Computed values

B3LYP predicts that Sb_S (site 3 of 7) in ordered W0.75Mo0.25S1.75Se0.25 (space group P3m1) (4.76% Sb) (remark: doubtful: the moment doesn't fit the electron count, so bands are partly filled on this k-mesh) has a theoretical widest gap near the Fermi level of 0.861 eV, a theoretical gap between filled and empty levels of 0.000 eV, a net spin moment of the cell of 0.777 μB and a largest spin moment on one atom of 0.138 μB.
HSE06 predicts that WMoSe2Te2 (space group P3m1) has a theoretical widest gap near the Fermi level of 0.978 eV and a theoretical gap between filled and empty levels of 0.978 eV.
RPBE gives ilmenite-type ZnGeO3 (space group R-3) a theoretical widest gap near the Fermi level of 2.173 eV and a theoretical gap between filled and empty levels of 2.173 eV.
PBE predicts that As_O in rutile GeO2 (space group P4_2/mnm) (1 in 16) has a theoretical widest gap near the Fermi level of 0.629 eV and a theoretical gap between filled and empty levels of 0.421 eV. Experimentally, undoped GeO2 (rutile, P42/mnm) has a band gap of 4.68 eV.
PBE gives Mg substituting for Li in NaLiAl2O4 (space group Pc) (1 in 4) a theoretical widest gap near the Fermi level of 3.599 eV and a theoretical gap between filled and empty levels of 0.000 eV.
vdW-DF2 predicts that V_O× (site 4 of 8) in ordered ZnGa0.5Al1.5O4 (space group Cm) (28-atom cell) has a theoretical widest gap near the Fermi level of 2.484 eV and a theoretical gap between filled and empty levels of 2.484 eV.
PBE predicts that InAl3P2As2 (space group Pm) (under +2.4% of biaxial strain in the (001) plane ({0001} on the underlying hexagonal axes)) has a theoretical widest gap near the Fermi level of 1.109 eV and a theoretical gap between filled and empty levels of 1.109 eV.
PBE gives Sb_Si in beta-SiC (1 in 27) a theoretical widest gap near the Fermi level of 1.328 eV and a theoretical gap between filled and empty levels of 0.000 eV. In the lab, undoped SiC (3C, F-43m) shows a band gap of 2.36 eV (approximate).